| Crystal | Space group | System | Theory | Remark | Result |
|---|---|---|---|---|---|
| C4N5S3 | #2 | +2% biaxial strain in the (100) plane, other dimensions held | r²SCAN+D3(BJ) | - | density of states within about 0.4 eV of the Fermi level 0.185 states/eV per atom; energy relative to the unstrained cell 1.343 meV/atom; mean in-plane stress, positive in tension 0.733 GPa |
| O8Ta3 | #51 | -1.5% uniaxial strain along [010] | r²SCAN+SOC | - | density of states within about 0.4 eV of the Fermi level 0.404 states/eV per atom |
| ScFeAl2 | Cmcm | spins ferromagnetic | DFT-r2SCAN | - | density of states within about 0.4 eV of the Fermi level 0.571 states/eV per atom; spin polarisation near the Fermi level -14.85 %; largest spin moment on one atom 1.716 μB |
| BiTe | #225 | - | DFT (LDA) | - | density of states within about 0.4 eV of the Fermi level 0.771 states/eV per atom |
| MoO6Y3 | #148 | +3% biaxial strain in the (10-10) plane | DFT (LDA) | doubtful: a missing or small moment may come from starting with too little spin, or none | density of states within about 0.4 eV of the Fermi level 0.583 states/eV per atom |
| Ag2As2CuFeO8 | #81 | - | DFT (LDA) | - | density of states within about 0.4 eV of the Fermi level 0.352 states/eV per atom; spin polarisation near the Fermi level -36.95 %; largest spin moment on one atom 3.688 μB |
| GaHf4O8 | #216 | -1.5% biaxial strain in the (001) plane | DFT-HSE06 | doubtful: the cells may be in different spin or electronic states, so their differences needn't come from the stated change | density of states within about 0.4 eV of the Fermi level 0.175 states/eV per atom; energy relative to the unstrained cell 1.841 meV/atom; mean in-plane stress, positive in tension -0.792 GPa |
| Ag2Au9Ni | #12 | - | optB86b-vdW | - | density of states within about 0.4 eV of the Fermi level 0.420 states/eV per atom |
| ordered InP0.5As0.5 | #156 | - | SCAN+rVV10 | - | density of states within about 0.4 eV of the Fermi level 0.349 states/eV per atom |
| Fe6Ge4Si2Ti | #191 | +1.5% uniaxial strain along [1-100] | DFT-PBEsol | doubtful | density of states within about 0.4 eV of the Fermi level 0.952 states/eV per atom; largest spin moment on one atom 1.421 μB; energy relative to the unstrained cell 2.390 meV/atom; uniaxial stress, positive in tension 3.849 GPa |
| As2Ga3N | #156 | - | DFT-PBEsol | - | density of states within about 0.4 eV of the Fermi level 0.098 states/eV per atom |
| Hf7O30W6 | #143 | - | DFT-PBEsol | - | density of states within about 0.4 eV of the Fermi level 0.188 states/eV per atom; shear modulus (Hill average) 64.83 GPa; Young's modulus (Hill average) 162.3 GPa; elastic constant C11 187.8 GPa; elastic constant C12 86.41 GPa; elastic constant C13 60.52 GPa |
| CoTa6W5 | #71 | - | DFT-PBEsol | - | density of states within about 0.4 eV of the Fermi level 0.643 states/eV per atom; shear modulus (Hill average) 105.9 GPa; Young's modulus (Hill average) 279.5 GPa; Poisson's ratio (Hill average) 0.319; longitudinal speed of sound in a polycrystal 4.746 km/s; transverse speed of sound in a polycrystal 2.446 km/s |
| La2Ni2O5 | #55 | - | optB88-vdW | - | density of states within about 0.4 eV of the Fermi level 0.497 states/eV per atom |
| Ge2Ni2U | #139 | - | r²SCAN+SOC | - | density of states within about 0.4 eV of the Fermi level 0.962 states/eV per atom; largest spin moment on one atom 2.216 μB; largest orbital moment on one atom, in size 1.533 μB |
| AlO4W | #71 | at 5 GPa | MS-B86bl | doubtful: the cells may differ in a second way, such as a distortion that only some of them made, so their differences needn't come from the stated change | density of states within about 0.4 eV of the Fermi level 0.229 states/eV per atom |
| BCr2 | #70 | +4.5% uniaxial strain along [100] | DFT-PBEsol | doubtful: the average over energy may be far from the value at the Fermi level itself, and can even change the other way | density of states within about 0.4 eV of the Fermi level 0.829 states/eV per atom |
| O4Si2Sn | #26 | - | MVS | - | density of states within about 0.4 eV of the Fermi level 0.105 states/eV per atom |
| GeSiTi | #13 | -4.5% biaxial strain in the (010) plane | optB88-vdW | - | density of states within about 0.4 eV of the Fermi level 0.389 states/eV per atom |
| Al2Au6IrNi3 | #156 | - | DFT-r2SCAN | - | density of states within about 0.4 eV of the Fermi level 0.618 states/eV per atom |
| Mn4NO | #109 | - | DFT-r2SCAN | not the ground state; doubtful: it relaxed to a cell whose proportions differ from the given one's by over 8% | density of states within about 0.4 eV of the Fermi level 0.438 states/eV per atom; spin polarisation near the Fermi level -4.76 %; largest spin moment on one atom 3.721 μB |
| Ni2GaS3 | Cm | Cm order | DFT-PBEsol | - | density of states within about 0.4 eV of the Fermi level 0.493 states/eV per atom; energy relative to the Cc order -32.60 meV/atom |
| LaCoAl4 | Cmcm | - | WC | - | density of states within about 0.4 eV of the Fermi level 0.459 states/eV per atom |
| ordered Hf0.6Ti0.4Se1.8Te0.2 | #156 | -1.5% uniaxial strain along [11-20] | OFR2 | doubtful: the average over energy may be far from the value at the Fermi level itself, and can even change the other way | density of states within about 0.4 eV of the Fermi level 0.230 states/eV per atom |
| Cu4N12OP6 | #217 | - | DFT-r2SCAN | - | density of states within about 0.4 eV of the Fermi level 0.402 states/eV per atom; spin polarisation near the Fermi level -73.21 %; largest spin moment on one atom 0.555 μB |
| CuLa2OP2 | #12 | - | DFT-PBEsol | - | density of states within about 0.4 eV of the Fermi level 0.122 states/eV per atom |
| Au2GeSe3 | #8 | - | DFT-r2SCAN | - | density of states within about 0.4 eV of the Fermi level 0.274 states/eV per atom |
| C8H7Cl4N2O2 | P21/m | - | vdW-DF3-opt2 | - | density of states within about 0.4 eV of the Fermi level 0.060 states/eV per atom |
| GaRu2Zn | #139 | - | AM05 | - | density of states within about 0.4 eV of the Fermi level 0.941 states/eV per atom |
| Ag4LaO4Y3 | #107 | -1% biaxial strain in the (100) plane | DFT-r2SCAN | - | density of states within about 0.4 eV of the Fermi level 0.196 states/eV per atom; energy relative to the unstrained cell 2.124 meV/atom; mean in-plane stress, positive in tension -1.664 GPa |
| ordered PdNiSi0.75Ge0.25 | #107 | - | DFT-r2SCAN | - | density of states within about 0.4 eV of the Fermi level 0.178 states/eV per atom; shear modulus (Hill average) 72.92 GPa; Young's modulus (Hill average) 194.4 GPa; elastic constant C11 310.4 GPa; elastic constant C12 102.8 GPa; elastic constant C13 146.0 GPa |
| Zr2FeAl3 | R-3m | spins up-up-down-down | SOGGA | - | density of states within about 0.4 eV of the Fermi level 0.971 states/eV per atom; largest spin moment on one atom 1.641 μB; energy relative to the parallel start 21.70 meV per Fe atom |